HSE06@PBE gives Na2MgZnAs2 (space group P-4m2, No. 115) (biaxially strained by +2% in the (001) plane, cell otherwise fixed) a theoretical E_g (direct) of 1.193 eV.
DFT-r2SCAN predicts that Ba3SrTa2O9 (space group P-3m1, No. 164) has a theoretical E_g (direct) of 4.130 eV.